{"formula": "rutile TiO2 with 1 Dy for Ti and 1 interstitial H in 16 formula units", "case": "lowest arrangement found, stress-free, space group P1", "xc": "DFT-PBEsol", "remark": "not checked against measurements; the rutile cell can't hold a distortion that may lower it", "lowest zone-center optical phonon (49-atom cell, no LO-TO splitting) [cm-1]": 36, "highest zone-center optical phonon (49-atom cell, no LO-TO splitting) [cm-1]": 3215}
{"formula": "hydroxylated m-HfO2(-111) surface (OH coverage: 2.3 nm⁻² terminal, 2.3 nm⁻² bridging)", "case": "band of the Hf-O stretch of OH bonded to Hf (mixed with the motion of the slab's own bonds; one mode per cell) at the reacting site before the step O-H* + Ru(EtCp)(dmpd) → O-Ru(EtCp)* + Hdmpd (dmpd = 2,4-dimethylpentadienyl), 1.3 nm² supercell", "xc": "rev-vdW-DF2", "mean length of the stretching bonds [Å]": 2.050}
{"formula": "LiF(100)", "case": "ligand transfer F* + Si(CH3)3(OCH3) → OCH3* + SiF(CH3)3, which hands OCH3 to a top Li atom (originally bonded to 5 F), surface unit cell of 1.18 nm²", "xc": "rev-vdW-DF2//r2SCAN+rVV10", "remark": "not checked against measurements", "adsorption energy before reaction (negative if bound) [eV]": -0.44, "reaction energy (from the separated reactants to the separated products, in the surface's lowest form found) [eV]": 0.51}
{"formula": "reaction Al(C2H5)2(Cp)* → Al(C2H5)2* + (Cp)* on Al-terminated D023-ZrAl3(110)", "xc": "RPBE//rev-vdW-DF2", "remark": "a reactant or product has no intact minimum; the reactant is unbound in this method, so this means little", "activation barrier from the adsorbed reactant [eV]": 0.22}